Simulation summary

At the r2SCAN level, W at an interstitial site (W(i)) in wurtzite aluminum nitride (No. 186) (remark: this charge state isn't settled) shows a nearest-neighbour distance d_NN of W (neighbour: N), charge +3 of 1.94 angstrom and a nearest-neighbour distance d_NN of W (neighbour: N), charge +2 of 2.08 angstrom.
According to HSE06, W at an interstitial site (W(i)) in Al7 N8 Sc1 (No. 8) (an ordered alloy) has a nearest-neighbour distance d_NN of W (neighbour: N), charge 0 of 2.19 angstrom.
At the HSE06 level, In-site W (W(In)) in Al7 In1 N8 (No. 8) (an ordered alloy) shows a nearest-neighbour distance d_NN of W (neighbour: N), charge +3 of 1.86 angstrom, a W off-site displacement, q = +3 of 0.04 angstrom, a nearest-neighbour distance d_NN of W (neighbour: N), charge +2 of 1.90 angstrom, a W off-site displacement, q = +2 of 0.06 angstrom, a nearest-neighbour distance d_NN of W (neighbour: N), charge +1 of 1.96 angstrom and a W off-site displacement, q = +1 of 0.14 angstrom.